Calculated properties

formula & space group & case & functional & result \\
\hline
tetragonal B$_3$N$_2$As & I$\bar{4}$m2 & [001] axis strained uniaxially by -2.4% & TASK & calculated smallest direct gap 1.749 eV \\
hexagonal Nb$_2$PbC & P6$_3$/mmc & lattice fixed to that of Nb$_2$GaC & HSE06 & near-Fermi-level density of states (DOS, window half-width ≈ 0.2 eV) 0.328 states/eV per atom \\